HSE06-D3(BJ)//r²SCAN+rVV10 run on (101)-oriented alpha-cristobalite SiO2 with a surface concentration of 4.9 NH2/nm2, reaction N-H* + BCl3 → N-BCl2* + HCl (first ligand exchange), periodic cell with a 1.63 nm² cross section (remark: not checked against measurements; the surface is metastable, as it has a lower form) finished: adsorption energy E_ads of the reactant (negative = exothermic) = -1.72 eV, reaction energy from separated reactants to separated products = -0.65 eV, net energy change from isolated reactants to isolated products at the most favorable site examined = -0.73 eV, ΔE_rxn from separated reactants to products still adsorbed on the surface = -1.23 eV, desorption energy of the gas-phase product = 0.58 eV